Computed values

We ran RPBE ΔSCF on r2SCAN+rVV10 geometries on a C atom (bonded to 2 H, C and S) of intact adsorbed EtSH on bare CoSi2(111), ending in a Si-Co-Si trilayer (coverage 0.91 per nm²) (remark: its lab check passed, but had no case like this) and found that its C 1s BE (vs. E<sub>F</sub>, one-point calibration to experiment) is 284.85 eV.
We ran PBEsol ΔSCF on r2SCAN+rVV10 geometries on a C atom (in C2H6In; bonded to 3 H and In; one of 2 alike) of reacted InMe3 (split into C2H6In (on Ge) and CH3 (on Ge)) on bare Ge(100), with buckled dimers (p(2×2)) (coverage 0.78 per nm²) (remark: its lab check passed, but had no case like this; other products may be lower) and found that its C 1s XPS peak position on a binding-energy scale zeroed at the adsorbate-free surface's vacuum level and calibrated with one measured line is 288.51 eV.